DFT results

According to RPBE on rescaled r²SCAN geometries, mode I cleavage on (103) in WSi₂ in I4/mmm, tetragonal (C11b structure, cut between atomic planes 2.00 Å apart, with W and Si outermost on both sides) (remark: not checked against measurements) has a relaxed cleavage energy (sum over both faces, 1×1 cell) of 4.44 J/m², a rigid decohesion energy (sum over both surfaces, no relaxation) of 4.76 J/m² and a critical stress σ_c for rigid cleavage, estimated at the r²SCAN peak-stress opening of 41.7 GPa.
According to PBEsol, aluminum at the coincidence-site-lattice interface between copper (111) and tantalum-terminated rock-salt TaN(111) (one solute atom per 0.72 nm², matched at 13:9 surface cells, rotated by 13.9°, TaN strained by -2.3% and -2.3%) (remark: the same calculation in r2SCAN missed its lab check; an idealized interface, with no sites tried inside the TaN; the partner has distorted; the conductor would break within itself first) has a ΔW_sep per solute atom (Rice-Wang), solute on the TaN fracture surface, negative for embrittlement of 0.46 eV.
According to LAK on r²SCAN geometries, a Ga atom (bonded to 5 O; 3.26 Å from the defect) at interstitial H (charge +1; as a hydroxyl; nearest metals Ga at 2.3 Å, Ga at 2.4 Å, Ga at 2.4 Å, Ga at 2.8 Å and Ga at 3.0 Å) in Ga₂O₃ (amorphous) (remark: such values missed their lab check; a learned potential made the glass) has a C_Q (e²qQ/h) of ⁷¹Ga of -12.4 MHz.
According to B3LYP-D4/C-PCM, the first transition state in the aqueous cleavage of the Si-O bond of SiH2(SiH3)-OH (a cluster model of silicon) by HF2⁻ (3 further explicit waters, etchant at 1 mol/L, associative path; at this point: Si-F forms) has a Si(central)–O(leaving) bond length of 1.693 Å, a modulus of the imaginary frequency ω_i of 72 cm-1, an incipient Si–F bond length of 2.411 Å and an angle θ between the incipient bond and the bond to the leaving group (LG) of 80 degrees.
At the rev-vdW-DF2 level, Ta(NH₂)F* + H* → Ta(NH₂)* + HF* on the N-terminated ε-TaN(101̄1) surface (remark: freeing the products takes more than this barrier; a much lower path may exist; a reactant or product has no intact minimum) shows a d(Ta–F) at the transition state for the bond being cleaved of 3.51 Å, a F···H distance in the TS geometry (bond making) of 0.99 Å, a magnitude of the imaginary frequency at the transition state in the rigid-slab approximation of 61 cm-1, a Q_ads^TS (Bader, net) of 0.83 e and a zero-point energy correction to the forward activation energy of -0.01 eV.
At the DD-RSH-CAM level, a silicon-on-dysprosium substitution in Dy2O3 in Ia-3, #206 (24d Wyckoff site with 6 oxygen neighbors, average site–O distance 2.28 Å) (remark: this method missed its lab check on levels) shows an E_ZPL (hole capture, initial charge 0) of 5.77 eV, a relaxation energy E_rel (hole capture, initial charge 0) of 0.98 eV, an average vibrational quantum for hole capture by a center of charge 0 of 54 meV, a HR factor S, lower limit (h⁺ capture, charge state 0) of 18.2, a classical barrier for nonradiative hole capture in charge state 0 of 5.89 eV and a luminescence peak if a centre of charge 0 captures a hole radiatively of 4.80 eV.
At the r2SCAN level, tetragonal SnO₂ (P42/mnm) with 6.25% of the Sn atoms replaced by W (1.7×10²¹ cm⁻³) (periodic array of neutral dopants, at the undoped r2SCAN lattice, no spin-orbit coupling) (remark: not checked against measurements; dopant states pin the Fermi level, so the carrier count is an estimate) shows a doping-induced shift of the lowest majority-spin CBM sublevel of -0.164 eV, a spectral weight carried by the lowest component of the split majority-spin conduction band edge of 15 %, a change in energy on doping of the second-lowest component of the split majority-spin conduction band edge of 0.169 eV and a spectral weight of the second-lowest level into which the conduction band edge splits (majority spin) of 81 %.
According to r2SCAN, a Zn atom (bonded to 5 O; to 4 O without the defect; 2.12 Å from the defect) at an O vacancy (charge +2; the missing O was bonded to 3 In and 1 Zn; nearest metals Zn at 2.1 Å, In at 2.5 Å, In at 2.8 Å, In at 2.9 Å and Zn at 3.2 Å) in amorphous In-Ga-Zn oxide (In:Ga:Zn = 5:1:3) (remark: such values missed their lab check; a learned potential made the glass; includes a lasting rearrangement of the glass; the sign means little, as η is near 1) has a ⁶⁷Zn quadrupole coupling constant (C_Q) of -14.8 MHz and a quadrupolar asymmetry of 0.91.
At the optB88-vdW//rev-vdW-DF2 level, the reaction MoO2Cl2* → MoOCl2* + O* on Mo(110) precovered with 8.0 Cl per nm² (1.12 nm² cell) (remark: the same calculation in rev-vdW-DF2 missed its lab check on clean surfaces' barriers; the layer rearranges into a higher form than its reference, and a lower one may exist; the saddle has no imaginary mode on a rigid slab) shows an activation barrier relative to the adsorbed reactant of 0.71 eV.
At the scalar-relativistic r²SCAN level, an isolated pair of neutral Be and Pd atoms (lowest electronic state found) shows a highest occupied one-electron energy level at an internuclear separation of 0.4 Å of -4.15 eV, a highest occupied one-electron energy level at an internuclear separation of 0.45 Å of -4.10 eV, a highest occupied one-electron energy level at an internuclear separation of 0.5 Å of -4.06 eV, a highest occupied one-electron energy level at an internuclear separation of 0.6 Å of -3.95 eV, a highest occupied one-electron energy level at an internuclear separation of 0.7 Å of -3.73 eV and a highest occupied one-electron energy level at an internuclear separation of 0.8 Å of -3.43 eV.
At the PBEsol level, B randomly substituted for Si in CoSi₂ in Fm3̄m, cubic (5.8 per 100 lattice sites, or 9% of the Si sites) (remark: many defects may have changed form on relaxing) shows a Fermi-level DOS per atom of 0.32 states/(eV atom).
At the ωB97M-V//r²SCAN+rVV10 level, HfCl4 adsorbed on a-SiO₂ (F coverage: 4.1 nm⁻²) (1.45 nm² cell) (remark: not checked against measurements; one patch of a glass that a learned potential made; the slab has a lower form) shows a molecular adsorption energy (negative if bound) of -0.67 eV.
At the optB88-vdW//rev-vdW-DF2 level, dissociation of adsorbed CHNH₂ into CNH₂* and H* on Si-terminated t-MoSi₂(112) (tetragonal) (remark: the same calculation in rev-vdW-DF2 missed its lab check; the surface itself rearranges) shows an activation barrier relative to the adsorbed reactant of 0.97 eV.
At the HSE06 ΔSCF level, an O atom (bonded to 3 Hf at 2.04 to 2.15 Å; 4.3 Å into the amorphous HfO2 from the interface) in a stack of a-HfO₂ on a-In₃GaZn₂O₈ (remark: atoms' shifts narrowly missed their lab check; one small model of the interface; includes this model's interface dipole) shows a ΔBE(O 1s) vs. the amorphous In₃GaZn₂O₈ interior mean of -0.08 eV.
According to rev-vdW-DF2, SiH3N(C(CH3)(NCH3))(CH3) adsorbed on Sc/Si-terminated ScSi(010) (axes c < a < b) has an adsorption-induced change in zero-point energy of -0.03 eV, a net Bader charge of the adsorbate of -1.18 e, an adsorbate-induced work function change, one adsorbate per 1.16 nm² of 0.09 eV and a highest harmonic vibrational frequency of the adsorbate of 3065 cm-1.
At the r2SCAN level, H_i in a-In-Ga-Zn-O (In:Ga:Zn = 2:1:3) (mean over sites) (remark: a learned potential made the glass; not checked against measurements; in r2SCAN it would probably ionise first at some sites) shows a lowest saddle-point energy relative to the initial site for one H hop between metals, q = -1 of 0.75 eV.
At the ωB97X-D3(BJ) level, gaseous AuMe(N2)⁻ (doublet, anion of: (dinitrogen)(methyl)gold) shows a Hirshfeld charge on Au of 0.01 e, a charge on the methyl ligand from Hirshfeld population analysis of -0.40 e, a Hirshfeld charge on the dinitrogen ligand of -0.61 e, a Hirshfeld spin density on Au of 0.10, a Hirshfeld spin population on CH₃ of 0.05 and a Hirshfeld spin population on the dinitrogen ligand of 0.85.
At the r²SCAN+rVV10//rev-vdW-DF2 level, the elementary step CH₃N(CH₃)CHO* + O* → CH₃N(CH₃)CO* + OH* on Cu(111) (remark: not checked against measurements) shows a surface reaction energy ΔE, each adsorbate in its own cell of -0.28 eV.
According to r²SCAN+rVV10, a cluster of 3 Mo atoms on Si(100)-(2×1) whose dimers each bear one NH₂ group and one H atom, with the NH₂ groups confined to one side of the row (lowest form found, including any reaction with the surface) (remark: an atom lies within the surface; it reacts with the surface, and a lower structure may well be missing) has a d_min(Mo-Mo) in the cluster of 2.37 Å, a min. distance to a surface hydrogen atom of 1.79 Å, a m_s of the cluster (Hirshfeld, net) of 0.0 Bohr magnetons and an adhesion energy from a single-point free-cluster reference at the supported geometry (positive if bound) of 8.47 eV.
At the harmonic transition-state theory on RPBE//rev-vdW-DF2 level, the formation of SiI₃* and iPr-AMD* from SiI₃N(C(CH₃)(NCH(CH₃)₂))(CH(CH₃)₂)* on δ-Ni₂Si(100) terminated by nickel (unit cell edges b < a < c) (iPr-amd: N,N'-diisopropylacetamidinate) (remark: a lower, chelated state may have been missed; the path may rise further; only an estimate, as no saddle converged; further bonds break past the saddle; the reactant is unbound in this method, so this means little) shows a 200 °C forward rate constant, log10(k/s⁻¹) of 11.9, a 300 °C forward rate constant, log10(k/s⁻¹) of 11.9 and a 400 °C forward rate constant, log10(k/s⁻¹) of 12.0.
At the optB88-vdW//r²SCAN+rVV10 level, HfCl4 adsorbed on hydroxylated monoclinic HfO₂(1̄11) surface with 2.3 terminal and 2.3 bridging OH groups per nm² (1.31 nm² cell) (remark: not checked against measurements) shows a molecular adsorption energy (negative if bound) of -2.67 eV.
According to RPBE//rev-vdW-DF2, C₂H₅ on Al/Ni-terminated NiAl(110) in the presence of preadsorbed CN (4.3 × 10¹⁴ cm⁻²) (0.94 nm² cell) (remark: the same calculation in rev-vdW-DF2 missed its lab check on clean surfaces; the search may have missed a lower arrangement of the layer) has an E_form using CH₄ gas and H₂ gas as references of 2.08 eV and a ΔE_ads relative to the clean surface (positive = weaker adsorption) of -0.01 eV.
At the scalar-relativistic CCSD(T) level, an isolated system of one neutral potassium atom and one neutral rhenium atom (lowest electronic state found, relative to the separate atoms) (remark: not checked against measurements) shows an interaction potential at an internuclear distance of 0.45 Å of 2645.2 eV, an interaction potential at an internuclear distance of 0.5 Å of 1899.8 eV, an interaction potential at an internuclear distance of 0.6 Å of 1051.0 eV, an interaction potential at an internuclear distance of 0.7 Å of 617.9 eV, an interaction potential at an internuclear distance of 0.8 Å of 371.5 eV and an interaction potential at an internuclear distance of 0.9 Å of 228.5 eV.
At the r²SCAN+rVV10 level, the reaction Si-O + HCl → Si-Cl + H-O of one molecule with one Si-O bond in carbon-doped oxide (SiCOH) with one CH3 for every three Si (amorphous Si₃₀C₁₀O₅₅H₃₀ model) (mean over 3 typical bonds) (remark: this method missed its lab check on reaction energies; the glass is a bond-switching model) shows a reaction energy relative to the gas-phase molecule and the pristine glass (negative = exothermic) of 0.91 eV.
At the transition-state theory on optB88-vdW//r²SCAN+rVV10 level, the reaction HfCl4 → HfCl3* + Cl* at a full inhibitor layer of (dimethylamino)trimethylsilane (bound by SiMe3(NMe2) → SiC5H14N* + ½ H2; 1.8 per nm²) on clean Pt(111) surface (1.67 nm² cell, gas at 10 Pa) (remark: not checked against measurements; from a constrained structure, not a true saddle; the inhibitors move aside, over an unknown barrier; the top may be a constrained point on the way into the layer; with estimated vibrations) shows an Arrhenius E_a of the reaction from the adsorbed state at 250 °C of 0.34 eV, a decadic logarithm of the rate coefficient in s⁻¹ for reaction out of the adsorbed state at 250 °C of 8.7, a log10 of the backward rate constant (s⁻¹) at 250 °C of 4.6 and a log10 of the site-normalized forward reaction rate in s⁻¹ at 250 °C, treating the reaction as irreversible of 1.0.
At the r2SCAN level, interstitial O in amorphous In2O3 (charge -2, as an oxide ion, with O bonded to In at 2.09 Å, In at 2.15 Å, In at 2.24 Å, In at 2.34 Å) (remark: a learned potential made the glass) shows a harmonic wavenumber of the highest localised defect vibration (host immobilised) of 516 cm-1 and a Bader charge of that O of -1.27 e.
According to B2GP-PLYP-D3(BJ)//ωB97X-D3(BJ), electron attachment to an isolated AsH₂(SiH₃) molecule with dissociation into neutral AsH₂ and the SiH₃⁻ anion (remark: not checked against measurements) has a thermochemical reaction threshold ΔE(0 K) of 1.48 eV.
According to LAK ΔSCF on r²SCAN geometries, an O atom (neighbours Zn at 1.91 Å (which has 4 O), In at 2.09 Å (5 O), In at 2.16 Å (6 O), Ga at 2.31 Å (4 O); 2.34 Å from the defect) at an O vacancy (charge 0; the missing O was bonded to 1 In, 1 Ga and 2 Zn; nearest metals In at 1.5 Å, Ga at 1.8 Å, Zn at 1.8 Å, Zn at 2.8 Å and Ga at 3.7 Å) in amorphous In-Ga-Zn oxide (In:Ga:Zn = 2:1:1) (remark: not checked against measurements; a learned potential made the glass) has an E_B(O 1s) − ⟨E_B(O 1s, defect-free film)⟩ of -0.03 eV.
According to BEEF-vdW on rescaled rev-vdW-DF2 geometries, the Ru_Ir substitutional defect in the outermost plane of the stepped Ir(211) facet (remark: the same calculation in rev-vdW-DF2 missed its lab check on pure metals) has an E_sub (Ru replacing Ir, solid Ru and Ir as references) of 0.13 eV and an E_segr from a like site at 4.6 Å depth to this site (negative if exothermic) of 0.29 eV.
At the HSE06 on r²SCAN+rVV10 geometries level, La,F-codoped polar orthorhombic HfO₂ (Pca2₁) with La on 3.12% of cation sites and F on 1.56% of anion sites (stress-free, one quasi-random Hf31LaO63F cell, uniform polarization reversal through the tetragonal structure) (remark: not checked against measurements; the tetragonal structure is distorted) shows a polarisation switching barrier of 78.7 meV per formula unit.
According to r²SCAN+rVV10, monolayer MoS₂ with 2.9 × 10¹⁴ cm⁻² of its sulfur atoms replaced by chlorine (1.40 nm² cell) has a mean net atomic charge (Bader) before modification, surface Mo that gains 1 added Cl neighbors of 1.33 e, a mean net atomic charge (Bader) after modification, surface Mo with 1 added Cl neighbors of 1.30 e, an average backbond length to S before the modification for surface Mo bound to 1 of the added Cl (intact backbonds only) of 2.403 Å and a d_bb(Mo–S), mean over intact back bonds, after modification, surface Mo bonded to 1 added Cl of 2.409 Å.
According to LDA, the layered Ruddlesden-Popper perovskite Sr₂TiO₄ (stress-free, space group I4/mmm, the ideal Ruddlesden-Popper cell's axes a ≤ b) (remark: not checked against measurements) has an avg. ∠M–X–M (X = anion linking MX₆ octahedra) of 180.0 degrees.